Computed values

Q: What does r²SCAN give for an In atom (bonded to 5 O; 3.29 Å from the defect) at interstitial H (charge -1; as a hydroxyl; nearest metals Zn at 2.4 Å, In at 2.6 Å, In at 2.6 Å, In at 3.0 Å and In at 3.0 Å) in In-Ga-Zn oxide (amorphous, 4:2:3 metal atomic ratio) (remark: not checked against measurements; a learned potential made the glass; it may ionize in a larger cell; metals trap two of the electrons, and in HSE06 such forms are almost never as stable as charge +1; includes a lasting rearrangement of the glass; without the cell's charged background, about 0.2 eV higher per unit of positive charge; with the core hole its sign may differ)?
A: The ΔE_B(In 1s, initial state) with respect to the pristine-film In average is -0.13 eV and the initial-state In 1s core-level binding energy shift relative to the same atom in the defect-free structure is -0.03 eV.